erbium pyrogermanate (Er₂Ge₂O₇), hole self-trapping / r2SCAN / energy gain upon self-trapping: 0.91 eV / level position above the VBM: 2.18 eV / lattice distortion energy: 1.27 eV / barrier height for site-to-site hopping: 0.11 eV
Pt₂Se₃Tl in P3̄m1, #164, excess electron self-trapped as a small polaron / r2SCAN (remark: no self-trapped carrier was found) / energy gain upon self-trapping: 0.00 eV
BaO₇Te₂Zn in Ama2, #40, hole self-trapping / r2SCAN / energy gain upon self-trapping: 0.29 eV / level position above the VBM: 1.00 eV / lattice distortion energy: 0.71 eV / barrier height for site-to-site hopping: 0.20 eV
CaB4S7 in Pmn21, self-trapped hole / r2SCAN / energy gain upon self-trapping: 0.28 eV / level position above the VBM: 0.67 eV / lattice distortion energy: 0.39 eV / barrier height for site-to-site hopping: 0.10 eV
Cu₂HgS₃SiTe in Cm, #8, excess electron self-trapped as a small polaron / r2SCAN (remark: no self-trapped carrier was found) / energy gain upon self-trapping: 0.00 eV
InLa₃O₆ in Cmc2₁, #36, excess electron self-trapped as a small polaron / r2SCAN / energy gain upon self-trapping: 0.26 eV / level depth from the CBM (E_CBM − E): 1.56 eV / lattice distortion energy: 1.30 eV
As₂CaO₆ in P3̄1m, #162, hole self-trapping / r2SCAN / energy gain upon self-trapping: 0.88 eV / level position above the VBM: 2.16 eV / lattice distortion energy: 1.28 eV / barrier height for site-to-site hopping: 0.24 eV
wurtzite CdSe, excess electron self-trapped as a small polaron / r²SCAN+rVV10 (remark: no self-trapped carrier was found) / energy gain upon self-trapping: 0.00 eV
cubic ZnIn2S4 in Fd-3m, self-trapped hole / r2SCAN (remark: no self-trapped carrier was found) / energy gain upon self-trapping: 0.00 eV
AgAlMg₂Te₄ in I4̄2m, #121, excess electron self-trapped as a small polaron / r²SCAN+rVV10 (remark: no self-trapped carrier was found) / energy gain upon self-trapping: 0.00 eV
3R-AgInO₂, hole self-trapping / r2SCAN (remark: no self-trapped carrier was found) / energy gain upon self-trapping: 0.00 eV
Ba₆S₂SeTe₃ in C2/m, #12, excess electron self-trapped as a small polaron / r²SCAN+rVV10 (remark: no self-trapped carrier was found) / energy gain upon self-trapping: 0.00 eV